First-principles data

[DFT (r2SCAN)] KCuH3 [P63/mmc]: density of states within about 0.2 eV of the Fermi level = 0.195 states/eV per atom, shear modulus (Hill average) = 19.30 GPa, Young's modulus (Hill average) = 47.82 GPa, elastic constant C11 = 47.15 GPa, elastic constant C12 = 15.34 GPa, elastic constant C13 = 3.34 GPa
[DFT-PBEsol] LaRhTl4Si2 [P4/mmm]: shear modulus (Hill average) = 16.46 GPa, Young's modulus (Hill average) = 45.80 GPa, elastic constant C11 = 87.85 GPa, elastic constant C12 = 68.23 GPa, elastic constant C13 = 59.22 GPa, elastic constant C33 = 82.54 GPa
[rSCAN] PbCdSnTe3 [P3m1], biaxial ε∥ = +2.4%, (0001) plane: calculated smallest direct gap = 0.722 eV
[DFT-PBEsol] La2Cu2Au3 [C2/m], pressure: 1 GPa: calculated band gap = 0.0 eV